The (010) surface of monoclinic AlCoLa (space group C2/m) (slab thickness = 6.6 Å) was studied in r2SCAN meta-GGA, where its specific surface energy equals 1.33 J m⁻².
Within PET-MAD-S 1.6 (machine-learned potential), the neutral Cu vacancy (9-fold site) in hexagonal Cu4Hf3Si2 (space group P-62m) (pure-element reservoirs, 27-atom supercell) is found to have an energy of formation of 1.10 eV.
The (100) surface of tetragonal SnNi2Zr2 (space group P42/mnm) (slab thickness = 10.5 Å) was studied in SOGGA, where its vacuum work function equals 3.60 eV.
Within HISS, the neutral C vacancy in rhombohedral PdTa2C (space group R-3m) (supercell size: 28 atoms) is found to have a N(E) within ~0.4 eV of E_F of 0.421 states/eV per atom.
Within DFT-LDA, tetragonal Bi2Ca3Sr2O2 (space group P-4m2) (remark: doubtful: it includes the strain energy of another functional's geometry) is found to have a formation energy of -1.93 eV atom⁻¹.
A Cd atom occupying a Ni lattice site in gamma-nickel orthosilicate (sublattice concentration 1/8) was studied in DFT (PBEsol), where its energy of substitution equals -0.20 eV.
Within PET-OMat-S (machine-learned potential), Pd substituting for Nb in Nb3Rh (space group Pm-3n) (1 in 24) is found to have an energy of substitution of 0.30 eV.
The (10-10) surface of AuSn2Sb (space group R-3m) (7.3 Å film) was studied in optB86b-vdW, where its vacuum work function equals 4.39 eV.
trigonal Re8USc3 (space group P3m1) was studied in DFT-LDA, where its magnetization M equals 0.03 μB/atom.
Within r2SCAN+SOC, Ag substituting for Na in Na2LiAu3 (space group P63/mmc) (1 in 12) is found to have a N(E) within ~0.4 eV of E_F of 0.247 states/eV per atom.
Within r2SCAN meta-GGA, a vanadium atom occupying a Ti lattice site in cubic Al16Rh7Ti6 (space group Fm-3m) (sublattice concentration 1/6) is found to have a cell parameter a of 12.03 angstrom, an avg. dopant–NN distance (16 neighbors) of 3.070 angstrom and a relative variation of the volume per atom of -0.479 %.
Within HSE06 hybrid DFT, a Bi atom occupying a Ti lattice site (site 2 of 3) in trigonal Ga6Ti10N (space group P-31m) (sublattice concentration 1/20) is found to have a N(E) within ~0.4 eV of E_F of 0.571 states/eV per atom.
Within PBEsol+DMFT, Br substituting for S in FeRh2S4 (space group I41/amd) (1 in 16) is found to have a long-time d-shell moment in the paramagnet (maximum over sites) of 1.425 μ_B and a largest instantaneous d-electron local moment of 2.218 μ_B.
tetragonal AlCuPd2 (space group I4/mmm) was studied in PET-MAD-S 1.6 (machine-learned potential), where its formation energy equals -0.64 eV atom⁻¹.
Within vdW-DF-cx, the (101) surface of tetragonal Sn4PtIr (space group P4/mmm) (slab thickness = 14.8 Å) is found to have a N(E) within ~0.2 eV of E_F of 0.309 states/eV per atom.
The (110) surface of tetragonal WV2HfN2 (space group P4mm) (slab thickness = 6.5 Å) was studied in r2SCAN meta-GGA, where its average nearest-neighbor distance equals 2.051 angstrom, its film thickness t from the outermost nuclear positions equals 4.683 angstrom and its shortest interatomic contact equals 1.935 angstrom.
Within PBEsol+DMFT, a film, in (001) orientation, of NiPd4 (thickness ≈ 9 Å, indexed as {100} in the underlying cubic cell) is found to have a long-time d-shell moment in the paramagnet (maximum over sites) of 0.692 μ_B, a largest instantaneous d-electron local moment of 1.072 μ_B and a quasiparticle mass enhancement factor m*/m_b of 1.644.
A Cl atom occupying a S lattice site in tetragonal AlGaCu2S4 (space group I-42m) (sublattice concentration 1/16) was studied in HSE06 hybrid DFT (remark: doubtful), where its computed largest energy gap near the Fermi level equals 1.013 eV, its net spin magnetic moment per cell equals 0.500 μ_B and its max. atomic spin moment m_s equals 0.179 μ_B.
Within DFT (PBEsol), monoclinic Sn3Cu3ZnSiP8 (space group C2) is found to have a V/N of 20.2 A^3/atom.
Within HSE06 hybrid DFT, the (11-20) surface of hexagonal SnInCu6 (space group P-6m2) (slab thickness = 10.9 Å) is found to have a N(E) within ~0.2 eV of E_F of 0.275 states/eV per atom.
The (100) surface of tetragonal Zn2Au4Ce (space group I4/mmm) (slab thickness = 6.9 Å) was studied in rVV10, where its magnetization M equals 0.14 μB/atom.
Within r2SCAN meta-GGA, the (010) surface of AgCuO2 (space group P21/c) (6.5 Å film) is found to have an average nearest-neighbor distance of 1.920 angstrom, a film thickness t from the outermost nuclear positions of 4.958 angstrom and a shortest interatomic contact of 1.800 angstrom.
The (100) surface of orthorhombic YGe3 (space group Cmcm) (slab thickness = 10.0 Å) was studied in DFT-LDA, where its N(E) within ~0.2 eV of E_F equals 0.624 states/eV per atom.
Within MACE-MPA-0 (machine-learned potential), InAlGa3BP6 (space group Cm) is found to have a longitudinal acoustic velocity (polycrystalline average) of 5.962 km/s, a polycrystalline transverse sound velocity of 3.230 km/s and a Θ_D (elastic) of 393.7 K.